Computed values

W4Mo (R-3m), biaxially strained by -1% in the (0001) plane by DFT-PBE -> density of states within about 0.2 eV of the Fermi energy 0.456 states/eV per atom
Be3ZnO4 (Amm2), under uniaxial strain of +0.75% in the [010] direction by DFT-PBE -> average volume per atom 8.7 A^3/atom
LaCu2Sn2 (P4/nmm) by LAK -> calculated band gap 0.00 eV
low quartz (SiO2), biaxially strained by +1% in the (0001) plane by PET-OMat-S (machine-learned potential) -> E_strained − E_unstrained 0.725 meV/atom, ⟨σ∥⟩ (tension positive) 0.874 GPa
In2Ga2P3Bi (Cm) by DFT-PBEsol (remark: doubtful) -> density of states within about 0.2 eV of the Fermi energy 0.081 states/eV per atom
Ni4GeSi3 (R3) by DFT (LDA) -> average volume per atom 11.3 A^3/atom
PtNiGeSi (Pm) by r2SCAN+rVV10 -> density of states within about 0.2 eV of the Fermi energy 0.260 states/eV per atom
TaNb2N3 (I4/mmm) by RPBE -> density of states within about 0.2 eV of the Fermi energy 0.446 states/eV per atom